Computed values

TaTe₂ (tantalum ditelluride), freestanding sheet
functional: SevenNet-l3i5 (machine-learned potential)
average in-plane Young's modulus of the sheet: 33.21 N/m

GaTe, sheet
functional: PBE
average in-plane Young's modulus of the sheet: 54.24 N/m

InS, sheet
functional: PBE
average in-plane Young's modulus of the sheet: 52.95 N/m

CdI₂ (cadmium(II) iodide), freestanding sheet
functional: PET-MAD-S 1.6 (machine-learned potential)
average in-plane Young's modulus of the sheet: 22.81 N/m

HfSeTe, sheet
functional: PET-OMAD-S (machine-learned potential)
average in-plane Young's modulus of the sheet: 49.86 N/m

SeTeW, freestanding sheet
functional: PBE
average in-plane Young's modulus of the sheet: 100.5 N/m

SnSe2, sheet
functional: PET-OMAD-S+D3(BJ) (machine-learned potential)
average in-plane Young's modulus of the sheet: 57.96 N/m

Sb (antimony), freestanding sheet
functional: PBEsol
average in-plane Young's modulus of the sheet: 33.83 N/m